Relaxed structures from a DFT study of the Se vacancy at the perfect screw dislocation in ZnSe (F-43m)

They can include metastable forms and reference structures, such as a clean host or a free molecule. Learned potentials proposed many of the starting structures, and made any amorphous part.

The defect in the dipole's cell (Se287Zn288), relaxed in r2SCAN:
575
Lattice="21.2817 -19.6264 2.0022 20.5827 19.6264 -2.0039 0 0 16.0278" pbc="T T T"
Zn 30.032 10.256 -0.883
Se 13.773 9.36 -0.85
Se 16.076 12.632 -0.776
Zn 13.802 6.9 -0.694
Zn 16.092 10.175 -0.692
Zn 27.712 7.002 -0.556
Se 20.753 9.386 -0.551
Se 27.715 9.452 -0.645
Se 23.055 12.683 -0.555
Zn 18.389 13.455 -0.616
Zn 25.367 13.52 -0.605
Se 18.367 15.909 -0.559
Se 18.464 6.088 -0.495
Zn 23.061 10.227 -0.539
Zn 20.672 16.744 -0.453
Se 25.415 6.16 -0.411
Zn 20.768 6.931 -0.423
Zn 18.505 3.634 -0.282
Se 23.177 2.861 -0.158
Se 29.987 2.89 -0.15
Zn 25.471 3.712 -0.171
Se 20.593 19.194 -0.233
Se 20.999 -0.432 0.119
Zn 16.364 0.348 0.09
Se 14.096 -0.504 0.187
Zn 23.292 0.417 0.159
Zn 35.979 3.574 0.155
Se 27.958 -0.375 0.334
Se 33.774 2.607 0.274
Se 5.664 2.916 0.269
Se 18.743 -3.728 0.387
Se 25.696 -3.656 0.449
Zn 21.042 -2.882 0.351
Zn 30.268 0.45 0.455
Zn 14.108 -2.927 0.552
Zn 28.009 -2.834 0.568
Zn 7.934 3.793 0.557
Se 7.957 6.221 0.701
Se 30.374 -6.941 0.788
Se 32.68 -3.677 0.819
Zn 11.793 -6.159 0.926
Se 11.797 -3.721 0.948
Se 10.281 9.393 0.943
Zn 32.692 -6.132 0.958
Zn 10.302 6.936 1.056
Zn 31.133 7.055 1.107
Se 31.194 9.48 1.12
Zn 12.604 10.193 1.121
Se 9.453 -6.917 1.193
Zn 35.008 -2.927 1.208
Zn 14.91 13.428 1.217
Se 34.985 -0.497 1.28
Se 12.693 2.729 1.328
Se 14.968 6.059 1.347
Se 17.266 9.349 1.332
Zn 7.097 -2.847 1.419
Zn 19.575 10.187 1.438
Zn 26.545 10.267 1.371
Se 19.566 12.644 1.394
Se 26.546 12.722 1.381
Se 4.77 -3.647 1.512
Se 28.858 6.208 1.475
Zn 17.282 6.891 1.479
Se 24.236 9.425 1.466
Zn 21.875 13.481 1.45
Se 21.854 15.937 1.538
Zn 14.996 3.589 1.552
Se 21.946 6.126 1.6
Zn 24.247 6.972 1.585
Zn 37.255 0.353 1.671
Se 6.901 -0.371 1.776
Zn 2.292 0.429 1.834
Se 19.698 2.826 1.76
Zn 21.994 3.675 1.817
Zn 28.825 3.779 1.8
Se 26.58 2.878 1.892
Se 19.997 -16.797 2.113
Se 17.539 -0.469 2.118
Zn 12.803 0.293 2.1
Zn 19.824 0.383 2.095
Se 37.169 2.778 2.14
Zn 22.292 -15.946 2.178
Se 24.461 -0.403 2.202
Zn 9.013 0.63 2.211
Zn 26.759 0.436 2.283
Zn 4.479 3.736 2.28
Se 22.272 -13.499 2.415
Se 22.21 -3.694 2.374
Zn 17.572 -2.916 2.381
Zn 24.513 -2.854 2.425
Zn 17.607 -12.745 2.493
Zn 24.571 -12.648 2.484
Zn 19.918 -9.444 2.527
Se 19.919 -6.99 2.514
Zn 22.224 -6.146 2.503
Se 15.276 -3.755 2.548
Se 31.502 -0.349 2.535
Se 15.302 -13.598 2.633
Se 17.61 -10.286 2.601
Se 24.573 -10.198 2.553
Se 26.884 -6.913 2.614
Zn 15.28 -6.198 2.644
Se 29.193 -3.648 2.605
Se 9.15 3.006 2.586
Zn 26.883 -9.364 2.68
Zn 12.966 -9.434 2.84
Zn 29.207 -6.108 2.76
Zn 31.51 -2.812 2.768
Se 12.959 -6.988 2.902
Se 33.866 -6.977 2.994
Zn 10.649 -2.842 2.98
Se 11.474 6.089 3.109
Se 32.36 6.231 3.059
Zn 8.287 -6.081 3.231
Se 36.183 -3.754 3.22
Se 10.779 -0.442 3.243
Zn 33.808 0.429 3.224
Zn 11.53 3.63 3.228
Se 13.772 9.352 3.157
Zn 30.019 10.284 3.159
Se 16.089 12.601 3.233
Zn 13.8 6.894 3.312
Zn 16.096 10.151 3.315
Se 8.3 -3.619 3.369
Se 27.706 9.468 3.375
Zn 18.395 13.442 3.393
Zn 25.366 13.517 3.402
Zn 3.578 -2.852 3.54
Zn 38.485 -2.916 3.454
Zn 32.141 3.909 3.487
Se 18.466 6.09 3.514
Zn 27.692 7.024 3.487
Se 20.753 9.385 3.454
Zn 23.062 10.225 3.469
Se 23.053 12.682 3.45
Se 18.38 15.893 3.453
Se 16.212 2.785 3.616
Se 25.406 6.162 3.61
Zn 20.773 6.93 3.587
Zn 20.68 16.739 3.556
Se 38.434 -0.474 3.661
Zn 18.512 3.636 3.73
Se 3.463 -0.399 3.809
Zn 40.716 0.383 3.798
Zn 5.722 0.497 3.824
Se 29.992 2.898 3.826
Se 20.605 19.187 3.78
Se 23.152 2.857 3.865
Zn 25.433 3.715 3.873
Se 20.992 -0.436 4.129
Zn 16.366 0.349 4.1
Se 23.479 -16.758 4.165
Zn 18.866 -15.996 4.175
Se 14.097 -0.503 4.195
Zn 23.283 0.412 4.173
Zn 35.975 3.56 4.195
Se 27.952 -0.378 4.337
Se 5.658 2.917 4.274
Zn 21.098 -12.694 4.433
Se 18.739 -3.731 4.395
Zn 21.037 -2.885 4.36
Zn 30.259 0.45 4.428
Se 33.785 2.566 4.395
Se 18.799 -13.547 4.465
Se 25.75 -13.449 4.488
Se 21.093 -10.242 4.525
Se 23.398 -6.945 4.518
Zn 18.751 -6.182 4.518
Se 25.694 -3.657 4.455
Zn 16.449 -9.47 4.624
Zn 23.399 -9.398 4.551
Se 16.444 -7.02 4.636
Zn 25.707 -6.11 4.595
Zn 14.11 -2.925 4.561
Zn 28.008 -2.837 4.57
Zn 7.929 3.791 4.562
Zn 14.174 -12.74 4.695
Zn 28.053 -12.613 4.686
Se 28.058 -10.168 4.703
Se 7.955 6.219 4.709
Se 14.127 -10.285 4.806
Se 30.375 -6.944 4.795
Se 32.684 -3.681 4.819
Zn 30.39 -9.4 4.914
Zn 11.796 -6.156 4.939
Zn 32.695 -6.137 4.961
Se 11.798 -3.719 4.957
Se 10.279 9.389 4.95
Zn 10.3 6.933 5.063
Zn 31.155 7.024 5.122
Se 31.202 9.456 5.127
Zn 12.603 10.186 5.127
Se 9.45 -6.897 5.211
Zn 35.015 -2.943 5.211
Zn 14.919 13.391 5.22
Se 35.004 -0.517 5.298
Se 12.692 2.729 5.334
Se 17.264 9.347 5.347
Zn 7.096 -2.849 5.426
Se 14.967 6.058 5.355
Zn 19.575 10.183 5.445
Zn 26.542 10.269 5.397
Se 19.566 12.638 5.405
Se 26.543 12.725 5.394
Se 4.768 -3.648 5.518
Se 28.871 6.203 5.487
Zn 17.28 6.89 5.488
Se 24.234 9.426 5.479
Zn 21.875 13.478 5.458
Se 21.855 15.933 5.55
Zn 14.994 3.588 5.558
Se 21.95 6.126 5.615
Zn 24.251 6.972 5.612
Zn 37.266 0.339 5.69
Se 6.899 -0.372 5.782
Zn 2.299 0.429 5.843
Se 19.706 2.829 5.778
Zn 28.85 3.773 5.806
Se 26.6 2.878 5.907
Zn 22.006 3.676 5.854
Se 17.541 -0.469 6.128
Zn 12.802 0.294 6.107
Zn 19.826 0.385 6.108
Se 20.04 -16.807 6.157
Zn 22.322 -15.943 6.198
Se 24.464 -0.402 6.211
Zn 9.01 0.631 6.218
Se 37.173 2.766 6.175
Zn 26.764 0.436 6.293
Zn 4.483 3.737 6.293
Se 22.276 -13.496 6.425
Se 22.21 -3.693 6.381
Zn 17.573 -2.916 6.391
Zn 24.513 -2.853 6.432
Zn 17.618 -12.75 6.5
Zn 24.574 -12.645 6.492
Zn 19.919 -9.444 6.535
Se 19.919 -6.99 6.522
Zn 22.224 -6.146 6.51
Se 31.502 -0.357 6.517
Se 15.313 -13.609 6.641
Se 17.612 -10.291 6.609
Se 24.574 -10.196 6.561
Se 26.884 -6.912 6.621
Se 15.277 -3.759 6.556
Se 29.196 -3.65 6.609
Se 9.149 3.007 6.591
Zn 26.884 -9.363 6.687
Zn 15.28 -6.202 6.653
Zn 12.971 -9.448 6.848
Zn 29.207 -6.109 6.764
Zn 31.515 -2.821 6.767
Se 12.961 -7 6.908
Se 33.865 -6.985 7
Zn 10.648 -2.84 6.988
Se 11.473 6.09 7.116
Se 32.383 6.207 7.07
Se 36.207 -3.796 7.206
Zn 33.792 0.447 7.196
Zn 11.529 3.63 7.234
Se 13.772 9.354 7.166
Zn 30.031 10.26 7.174
Zn 8.283 -6.075 7.251
Se 10.777 -0.44 7.25
Zn 13.8 6.895 7.319
Zn 16.093 10.158 7.33
Se 16.081 12.61 7.259
Se 8.297 -3.615 7.38
Se 27.715 9.452 7.388
Zn 18.394 13.437 7.403
Zn 25.363 13.521 7.412
Zn 3.579 -2.853 7.548
Zn 38.495 -2.927 7.462
Zn 32.182 3.89 7.537
Se 18.462 6.09 7.522
Zn 27.726 7.002 7.522
Se 20.749 9.387 7.463
Zn 23.057 10.229 7.478
Se 23.051 12.684 7.459
Se 18.378 15.888 7.469
Se 16.207 2.784 7.622
Se 25.429 6.158 7.628
Zn 20.767 6.933 7.594
Zn 20.679 16.736 7.567
Se 38.453 -0.485 7.672
Zn 18.504 3.636 7.737
Se 3.465 -0.4 7.82
Zn 40.726 0.385 7.807
Zn 5.723 0.496 7.832
Se 30.02 2.904 7.84
Se 20.604 19.183 7.793
Se 23.207 2.868 7.889
Zn 25.514 3.712 7.927
Se 21.004 -0.429 8.138
Zn 16.364 0.348 8.107
Se 23.486 -16.759 8.189
Zn 18.866 -16 8.199
Se 14.095 -0.505 8.202
Zn 23.298 0.422 8.186
Zn 35.982 3.538 8.24
Se 27.961 -0.378 8.346
Se 5.664 2.917 8.283
Zn 21.096 -12.696 8.443
Se 18.744 -3.729 8.403
Zn 21.043 -2.88 8.369
Zn 30.259 0.467 8.389
Se 18.798 -13.55 8.478
Se 25.75 -13.448 8.497
Se 21.093 -10.242 8.533
Se 23.399 -6.944 8.525
Zn 18.753 -6.181 8.526
Se 25.695 -3.655 8.461
Se 33.788 2.525 8.489
Zn 16.45 -9.473 8.634
Zn 23.398 -9.397 8.559
Se 16.447 -7.021 8.644
Zn 25.708 -6.109 8.602
Zn 14.108 -2.927 8.567
Zn 28.009 -2.837 8.571
Zn 7.934 3.793 8.57
Zn 14.188 -12.756 8.717
Zn 28.053 -12.612 8.694
Se 28.057 -10.169 8.711
Se 7.957 6.221 8.716
Se 14.133 -10.295 8.814
Se 30.372 -6.946 8.801
Se 32.683 -3.69 8.825
Zn 30.389 -9.402 8.921
Zn 11.794 -6.16 8.943
Zn 32.692 -6.145 8.965
Se 11.797 -3.722 8.962
Se 10.281 9.394 8.958
Zn 10.302 6.937 9.07
Se 31.216 9.429 9.138
Zn 12.604 10.193 9.135
Se 9.452 -6.915 9.218
Zn 35.039 -3.02 9.185
Se 35.07 -0.596 9.2
Zn 31.223 6.984 9.184
Zn 14.909 13.423 9.245
Se 12.69 2.729 9.341
Zn 7.095 -2.845 9.435
Se 14.965 6.059 9.362
Se 17.263 9.349 9.357
Zn 26.541 10.271 9.396
Se 19.567 12.639 9.416
Se 26.543 12.726 9.398
Se 4.768 -3.645 9.527
Se 28.92 6.173 9.512
Zn 17.278 6.892 9.496
Se 24.232 9.43 9.482
Zn 19.574 10.184 9.455
Zn 21.875 13.478 9.467
Zn 14.992 3.589 9.565
Se 21.945 6.129 9.617
Zn 24.246 6.977 9.609
Se 21.856 15.933 9.559
Zn 37.289 0.36 9.689
Se 6.901 -0.369 9.79
Se 19.702 2.829 9.778
Zn 21.998 3.678 9.844
Zn 2.298 0.426 9.853
Se 26.741 2.904 9.955
Zn 29.073 3.738 9.954
Se 17.541 -0.468 10.133
Zn 12.802 0.294 10.114
Zn 19.826 0.386 10.112
Se 20.021 -16.81 10.189
Zn 22.304 -15.946 10.215
Se 24.492 -0.388 10.219
Zn 9.013 0.632 10.225
Se 37.1 2.741 10.247
Zn 26.793 0.46 10.313
Zn 4.486 3.737 10.299
Se 22.272 -13.499 10.435
Se 22.221 -3.686 10.389
Zn 17.573 -2.915 10.397
Zn 24.525 -2.841 10.441
Zn 17.6 -12.759 10.514
Zn 24.57 -12.647 10.501
Zn 19.917 -9.446 10.543
Se 19.922 -6.989 10.53
Zn 22.227 -6.141 10.518
Se 31.476 -0.372 10.548
Se 17.612 -10.296 10.618
Se 24.573 -10.197 10.569
Se 26.883 -6.913 10.628
Se 15.277 -3.757 10.561
Se 29.185 -3.654 10.615
Se 9.151 3.008 10.6
Se 15.304 -13.621 10.672
Zn 26.882 -9.364 10.695
Zn 15.281 -6.201 10.658
Zn 29.205 -6.114 10.773
Zn 31.499 -2.847 10.774
Zn 12.97 -9.444 10.851
Se 12.961 -6.996 10.912
Se 33.864 -6.976 11.009
Zn 10.648 -2.842 10.993
Zn 33.806 -0.028 11.124
Se 32.422 6.028 11.076
Se 11.475 6.092 11.123
Zn 11.53 3.632 11.242
Se 13.772 9.359 11.173
Zn 30.033 10.265 11.16
Zn 8.284 -6.077 11.251
Se 36.178 -3.753 11.25
Se 10.778 -0.442 11.257
Zn 13.8 6.899 11.327
Zn 16.093 10.164 11.338
Se 16.083 12.618 11.264
Se 8.298 -3.616 11.385
Se 27.714 9.457 11.383
Zn 18.396 13.442 11.413
Zn 25.365 13.521 11.417
Zn 38.488 -2.934 11.473
Se 18.461 6.091 11.528
Zn 27.717 7.008 11.489
Se 20.75 9.387 11.47
Zn 23.058 10.229 11.483
Se 23.053 12.685 11.467
Se 18.376 15.893 11.478
Zn 3.579 -2.853 11.557
Se 16.207 2.785 11.628
Se 25.419 6.162 11.618
Zn 20.766 6.933 11.598
Zn 20.679 16.735 11.574
Se 38.436 -0.491 11.685
Zn 18.504 3.637 11.74
Zn 33.056 3.552 11.695
Se 3.467 -0.401 11.829
Zn 40.716 0.374 11.818
Zn 5.724 0.498 11.84
Se 20.602 19.182 11.801
Se 23.187 2.865 11.873
Se 30.444 2.942 11.933
Zn 25.48 3.713 11.879
Se 21.005 -0.43 12.142
Zn 16.364 0.348 12.112
Se 23.49 -16.761 12.194
Zn 18.796 -16.018 12.226
Se 14.096 -0.504 12.208
Zn 23.298 0.42 12.184
Zn 35.469 3.497 12.195
Se 5.665 2.918 12.291
Zn 21.081 -12.704 12.45
Se 18.745 -3.727 12.409
Zn 21.044 -2.88 12.373
Se 28.003 -0.356 12.352
Se 18.783 -13.561 12.49
Se 25.752 -13.447 12.503
Se 21.091 -10.247 12.541
Se 23.402 -6.943 12.532
Zn 18.754 -6.178 12.532
Se 25.708 -3.645 12.469
Zn 30.3 0.526 12.477
Zn 16.451 -9.469 12.638
Zn 23.395 -9.398 12.566
Se 16.448 -7.016 12.649
Zn 25.711 -6.101 12.61
Zn 14.108 -2.926 12.573
Zn 28.024 -2.818 12.587
Zn 7.935 3.795 12.578
Zn 14.118 -12.726 12.746
Zn 28.055 -12.61 12.701
Se 28.061 -10.165 12.718
Se 7.959 6.223 12.723
Se 14.132 -10.273 12.819
Se 30.378 -6.936 12.809
Se 32.677 -3.665 12.836
Zn 30.393 -9.395 12.929
Zn 11.795 -6.159 12.947
Zn 32.699 -6.129 12.976
Se 11.798 -3.721 12.968
Zn 31.208 6.96 13.032
Se 10.284 9.398 12.965
Zn 10.304 6.94 13.077
Se 31.209 9.416 13.117
Zn 12.607 10.201 13.142
Se 9.453 -6.911 13.219
Zn 34.989 -2.871 13.202
Zn 14.903 13.462 13.229
Se 34.932 -0.381 13.258
Se 12.691 2.729 13.348
Zn 7.097 -2.846 13.441
Se 14.966 6.06 13.369
Se 17.265 9.35 13.362
Zn 26.543 10.269 13.393
Se 19.568 12.641 13.424
Se 26.545 12.724 13.403
Se 4.769 -3.646 13.534
Se 28.901 6.176 13.475
Zn 17.279 6.893 13.503
Se 24.234 9.429 13.487
Zn 19.576 10.186 13.462
Zn 21.877 13.479 13.475
Zn 14.993 3.59 13.572
Se 21.944 6.128 13.62
Zn 24.244 6.976 13.605
Se 21.856 15.934 13.566
Zn 37.266 0.414 13.659
Zn 28.971 3.732 13.748
Se 6.902 -0.37 13.797
Se 19.699 2.827 13.78
Zn 21.995 3.677 13.84
Zn 2.297 0.425 13.859
Se 26.674 2.887 13.892
Se 17.541 -0.468 14.139
Zn 12.802 0.294 14.121
Zn 19.825 0.384 14.115
Se 37.039 2.821 14.063
Se 20.027 -16.817 14.177
Zn 22.309 -15.946 14.215
Se 24.482 -0.394 14.221
Zn 9.013 0.632 14.233
Zn 26.784 0.446 14.298
Zn 4.485 3.737 14.305
Se 22.271 -13.5 14.438
Se 22.218 -3.689 14.394
Zn 17.573 -2.916 14.402
Zn 24.522 -2.847 14.445
Zn 17.582 -12.753 14.516
Zn 24.57 -12.647 14.505
Zn 19.915 -9.445 14.549
Se 19.922 -6.988 14.535
Zn 22.227 -6.143 14.524
Se 17.61 -10.289 14.624
Se 24.573 -10.197 14.574
Se 26.884 -6.912 14.634
Se 15.277 -3.757 14.568
Se 29.19 -3.649 14.628
Se 31.484 -0.361 14.57
Se 9.152 3.008 14.607
Se 15.288 -13.598 14.675
Zn 26.882 -9.363 14.7
Zn 15.279 -6.201 14.664
Zn 29.205 -6.108 14.781
Zn 31.505 -2.822 14.798
Zn 12.961 -9.443 14.85
Se 12.959 -6.995 14.92
Se 33.866 -6.966 15.016
Zn 10.649 -2.841 15
Se 11.476 6.093 15.13
Se 32.355 6.276 15.093
Se 36.163 -3.706 15.22
Zn 11.532 3.633 15.249
Zn 8.285 -6.077 15.254
Se 10.778 -0.441 15.264
Zn 33.745 0.422 15.273
Se 8.299 -3.617 15.391
Zn 38.477 -2.896 15.466
Zn 32.088 3.976 15.536
Zn 3.579 -2.853 15.563
Se 16.207 2.784 15.634
Se 38.41 -0.449 15.66
Se 3.466 -0.401 15.835
Zn 40.702 0.391 15.812
Zn 5.724 0.496 15.847
Se 23.489 -16.762 16.196
Zn 18.776 -15.991 16.16
Se 18.785 -13.546 16.487
Se 25.751 -13.448 16.509
Zn 21.087 -12.7 16.453
Se 21.091 -10.246 16.546
Se 23.399 -6.946 16.538
Zn 18.753 -6.178 16.537
Zn 16.448 -9.464 16.642
Zn 23.396 -9.4 16.572
Zn 25.708 -6.11 16.617
Zn 14.18 -12.714 16.704
Zn 28.054 -12.611 16.707
Se 28.059 -10.167 16.724
Se 16.447 -7.013 16.657
Se 14.124 -10.263 16.831
Zn 30.391 -9.398 16.935
